First-principles data

| Formula | Space group | Theory | Remark | Energy of mixing from ScAuSn and ScAuZn in the P-62m structure [meV/atom] |
|---|---|---|---|---|
| Sc₃Au₃ZnSn₂ | Amm2 | r²SCAN+D3(BJ)+SOC | doubtful: it includes the strain energy of another functional's geometry | -36.38 |
| Sc3Au3Zn2Sn | Amm2 | optB88-vdW | doubtful: it includes the strain energy of another functional's geometry | -34.54 |